First-principles data

## C10H13NO (P2_1)
r2SCAN+rVV10 results
N 2p PDOS per atom integrated over occupied states: 3.8
mean energy of the filled nitrogen 2p states measured from the valence band edge: -4.71 eV

## ThOsH6 (R-3m)
r2SCAN results
H 1s PDOS per atom integrated over occupied states: 1.1
mean energy of the filled hydrogen 1s states measured from the valence band edge: -3.83 eV

## Nb6GeSb (Pm-3)
r2SCAN results
Nb 4d PDOS per atom integrated over occupied states: 4.3
occupied Nb 4d band center relative to the Fermi level: -1.83 eV
Ge 4s PDOS per atom integrated over occupied states: 1.3
occupied Ge 4s band center relative to the Fermi level: -9.14 eV
Ge 4p PDOS per atom integrated over occupied states: 2.9
occupied Ge 4p band center relative to the Fermi level: -3.15 eV

## SrPt2GeSb (P2_1/m)
r2SCAN results
Pt 5d PDOS per atom integrated over occupied states: 9.1
occupied Pt 5d band center relative to the Fermi level: -3.67 eV
Ge 4s PDOS per atom integrated over occupied states: 1.5
occupied Ge 4s band center relative to the Fermi level: -8.89 eV
Ge 4p PDOS per atom integrated over occupied states: 3.0
occupied Ge 4p band center relative to the Fermi level: -3.40 eV

## CrNiPdPt (I-4m2)
r2SCAN results
Cr 3d PDOS per atom integrated over occupied states: 4.9
occupied Cr 3d band center relative to the Fermi level: -2.11 eV
Ni 3d PDOS per atom integrated over occupied states: 8.8
occupied Ni 3d band center relative to the Fermi level: -1.78 eV
Pd 4d PDOS per atom integrated over occupied states: 9.3
occupied Pd 4d band center relative to the Fermi level: -3.47 eV

## K2NaBO3 (C2)
r2SCAN results
K 3p PDOS per atom integrated over occupied states: 5.9
mean energy of the filled potassium 3p states measured from the valence band edge: -12.76 eV
B 2p PDOS per atom integrated over occupied states: 1.1
mean energy of the filled boron 2p states measured from the valence band edge: -3.72 eV
O 2p PDOS per atom integrated over occupied states: 5.1
mean energy of the filled oxygen 2p states measured from the valence band edge: -2.11 eV

## Tl3HgCd2F9 (P-3m1)
r2SCAN results
Cd 4d PDOS per atom integrated over occupied states: 9.9
mean energy of the filled cadmium 4d states measured from the valence band edge: -5.49 eV
F 2p PDOS per atom integrated over occupied states: 5.7
mean energy of the filled fluorine 2p states measured from the valence band edge: -2.51 eV

## RbCuMnS2 (I-4m2)
r2SCAN results
S 3p PDOS per atom integrated over occupied states: 5.1
mean energy of the filled sulfur 3p states measured from the valence band edge: -3.39 eV

## MoO(PO4) (P4/n)
r2SCAN+U+rVV10 results
Mo 4d PDOS per atom integrated over occupied states: 3.5
mean energy of the filled molybdenum 4d states measured from the valence band edge: -4.97 eV
P 3p PDOS per atom integrated over occupied states: 1.0
mean energy of the filled phosphorus 3p states measured from the valence band edge: -6.61 eV
O 2p PDOS per atom integrated over occupied states: 4.9
mean energy of the filled oxygen 2p states measured from the valence band edge: -4.27 eV

## Mg6IrPd5 (Cmmm)
r2SCAN results
Ir 5d PDOS per atom integrated over occupied states: 8.7
occupied Ir 5d band center relative to the Fermi level: -2.26 eV
Pd 4d PDOS per atom integrated over occupied states: 9.6
occupied Pd 4d band center relative to the Fermi level: -3.30 eV

## Tl3Ba2USe6 (C2/m)
r2SCAN+rVV10 results
U 5f PDOS per atom integrated over occupied states: 2.8
mean energy of the filled uranium 5f states measured from the valence band edge: -0.55 eV
Se 4p PDOS per atom integrated over occupied states: 4.7
mean energy of the filled selenium 4p states measured from the valence band edge: -1.53 eV

## Ti4AuC2Bi (P-6m2)
r2SCAN results
Ti 3d PDOS per atom integrated over occupied states: 2.8
occupied Ti 3d band center relative to the Fermi level: -2.49 eV
Au 5d PDOS per atom integrated over occupied states: 9.6
occupied Au 5d band center relative to the Fermi level: -4.62 eV
C 2p PDOS per atom integrated over occupied states: 3.4
occupied C 2p band center relative to the Fermi level: -3.61 eV

## CaThCl6 (R-3)
r2SCAN+rVV10 results
Th 6d PDOS per atom integrated over occupied states: 2.0
Th 5f PDOS per atom integrated over occupied states: 0.6
mean energy of the filled thorium 5f states measured from the valence band edge: -0.73 eV
Cl 3p PDOS per atom integrated over occupied states: 5.5
mean energy of the filled chlorine 3p states measured from the valence band edge: -0.97 eV

## Ti4InC2Bi (P-6m2)
r2SCAN results
C 2p PDOS per atom integrated over occupied states: 3.4
occupied C 2p band center relative to the Fermi level: -3.69 eV
Bi 6s PDOS per atom integrated over occupied states: 1.7
occupied Bi 6s band center relative to the Fermi level: -12.02 eV
Bi 6p PDOS per atom integrated over occupied states: 3.5

## Ba2CuGe2Si (Fmmm)
r2SCAN results
Ge 4p PDOS per atom integrated over occupied states: 3.5
occupied Ge 4p band center relative to the Fermi level: -2.44 eV
Si 3p PDOS per atom integrated over occupied states: 3.4
occupied Si 3p band center relative to the Fermi level: -2.53 eV

## C18H12N2NiS2 (P2_1/c)
r2SCAN+rVV10 results
N 2p PDOS per atom integrated over occupied states: 3.3
mean energy of the filled nitrogen 2p states measured from the valence band edge: -5.88 eV
H 1s PDOS per atom integrated over occupied states: 0.6
mean energy of the filled hydrogen 1s states measured from the valence band edge: -7.22 eV
Ni 3d PDOS per atom integrated over occupied states: 8.4
mean energy of the filled nickel 3d states measured from the valence band edge: -2.42 eV

## La2GeTe (Pmmn)
r2SCAN+rVV10 results
La 5d PDOS per atom integrated over occupied states: 2.0
La 4f PDOS per atom integrated over occupied states: 0.1
occupied La 4f band center relative to the Fermi level: -1.25 eV
Ge 4s PDOS per atom integrated over occupied states: 1.4
occupied Ge 4s band center relative to the Fermi level: -7.04 eV
Ge 4p PDOS per atom integrated over occupied states: 3.1

## LiMo2O3(PO4)2 (P2_1/m)
r2SCAN+U results
Mo 4d PDOS per atom integrated over occupied states: 3.4
mean energy of the filled molybdenum 4d states measured from the valence band edge: -5.09 eV
P 3p PDOS per atom integrated over occupied states: 1.0
mean energy of the filled phosphorus 3p states measured from the valence band edge: -6.23 eV
O 2p PDOS per atom integrated over occupied states: 4.9
mean energy of the filled oxygen 2p states measured from the valence band edge: -3.93 eV

## La10Bi8O27 (P1)
r2SCAN results
La 5d PDOS per atom integrated over occupied states: 1.1
mean energy of the filled lanthanum 5d states measured from the valence band edge: -2.83 eV
La 4f PDOS per atom integrated over occupied states: 0.2
mean energy of the filled lanthanum 4f states measured from the valence band edge: -1.88 eV
Bi 6s PDOS per atom integrated over occupied states: 1.6
mean energy of the filled bismuth 6s states measured from the valence band edge: -8.94 eV

## MnUSe4 (P2/m)
r2SCAN+rVV10 results
Mn 3d PDOS per atom integrated over occupied states: 5.3
occupied Mn 3d band center relative to the Fermi level: -3.45 eV
U 6d PDOS per atom integrated over occupied states: 2.7
U 5f PDOS per atom integrated over occupied states: 2.8
occupied U 5f band center relative to the Fermi level: -1.12 eV
Se 4p PDOS per atom integrated over occupied states: 4.4

## ScMg2In (Amm2)
r2SCAN results
Sc 3d PDOS per atom integrated over occupied states: 2.1
occupied Sc 3d band center relative to the Fermi level: -1.26 eV
In 5s PDOS per atom integrated over occupied states: 1.4
occupied In 5s band center relative to the Fermi level: -5.84 eV
In 5p PDOS per atom integrated over occupied states: 3.1
occupied In 5p band center relative to the Fermi level: -2.54 eV

## La4MgZn2Al (R-3m)
r2SCAN results
La 5d PDOS per atom integrated over occupied states: 2.6
occupied La 5d band center relative to the Fermi level: -1.41 eV
La 4f PDOS per atom integrated over occupied states: 0.1
occupied La 4f band center relative to the Fermi level: -0.81 eV
Zn 3d PDOS per atom integrated over occupied states: 10
occupied Zn 3d band center relative to the Fermi level: -7.06 eV

## RbInHfF6 (P-31c)
r2SCAN results
Rb 4p PDOS per atom integrated over occupied states: 6.0
mean energy of the filled rubidium 4p states measured from the valence band edge: -9.43 eV
In 5s PDOS per atom integrated over occupied states: 1.8
mean energy of the filled indium 5s states measured from the valence band edge: -1.34 eV
In 5p PDOS per atom integrated over occupied states: 0.4
mean energy of the filled indium 5p states measured from the valence band edge: -4.22 eV

## LaMgZnIn2 (I-4m2)
r2SCAN results
La 5d PDOS per atom integrated over occupied states: 2.2
occupied La 5d band center relative to the Fermi level: -1.82 eV
La 4f PDOS per atom integrated over occupied states: 0.1
occupied La 4f band center relative to the Fermi level: -1.21 eV
Zn 3d PDOS per atom integrated over occupied states: 10
occupied Zn 3d band center relative to the Fermi level: -7.38 eV